crystal; symmetry; case; theory; result
Mg₂ScPd₃; P4/mmm, No. 123; neutral point defect Pd_Mg, vs. pure elements, 24 atoms/cell; DFT-r2SCAN; defect formation energy 0.59 eV
La2IrNi4Sb3; P-4m2; -; DFT-HSE06; near-Fermi-level density of states (DOS, window half-width ≈ 0.4 eV) 0.625 states/eV per atom
CsMo₃S₃; P6₃/m, No. 176; point defect Ru_Mo, 1 in every 12 substituted; DFT-PBEsol; "lattice constant a 9.236 Å; cell parameter along the c axis 4.392 Å; mean distance between the dopant and its 10 nearest neighbours 2.596 Å; relative change in volume per atom -0.499 %"
HfIrCoAl; I-4m2, No. 119; -; DFT-r2SCAN; bulk modulus B0 198 GPa